DFT results

According to HSE06, PtCoMg$_{4}$Ba$_{2}$ (space group Amm2) (44% unlike-species pairs, Amm2 ordering) (remark: doubtful: it includes the strain energy of another functional's geometry) has an energy relative to the Amm2 ordering with 67% unlike pairs of 2.532 meV per atom.